DFT results

Within PBEsol, perovskite SrZrO3 with 1 N for O and 1 F for O in 8 formula units (lowest arrangement found, stress-free, space group P1, pseudocubic axes a ≤ b ≤ c) (remark: not checked against measurements; includes local shifts around the defects) is found to have an average a-axis polar displacement of zirconium atoms of 0.010 Å, a polar displacement parallel to b averaged over zirconium sites of 0.008 Å and a polar displacement parallel to c averaged over zirconium sites of 0.001 Å. Within LDA, a perovskite BaZrO3 supercell of 8 formula units with 2 Zr replaced by In and 1 O removed (lowest arrangement found, stress-free, space group Pmm2, pseudocubic axes a ≤ b ≤ c) (remark: not checked against measurements; includes local shifts around the defects) is found to have an average a-axis polar displacement of zirconium atoms of 0.023 Å, a polar displacement parallel to b averaged over zirconium sites of 0.000 Å and a polar displacement parallel to c averaged over zirconium sites of 0.000 Å. Within r2SCAN+rVV10, perovskite BaZrO3 with 2 La substituting for Ba and 1 Ba vacancy per 8 formula units (lowest arrangement found, stress-free, space group Pm, pseudocubic axes a ≤ b ≤ c) (remark: not checked against measurements; includes local shifts around the defects) is found to have an average a-axis polar displacement of zirconium atoms of 0.000 Å, a polar displacement parallel to b averaged over zirconium sites of 0.016 Å and a polar displacement parallel to c averaged over zirconium sites of 0.022 Å. Within LDA, the Ruddlesden–Popper (RP) compound Sr5Zr4O13 (stress-free, space group Cmc21, the ideal Ruddlesden-Popper cell's axes a ≤ b) (remark: not checked against measurements) is found to have an average a-axis polar displacement of zirconium atoms of 0.011 Å, a polar displacement parallel to b averaged over zirconium sites of 0.011 Å, a polar displacement parallel to c averaged over zirconium sites of 0.000 Å and an ionic polarization P_ion (nominal charges) of 4.0 μC/cm².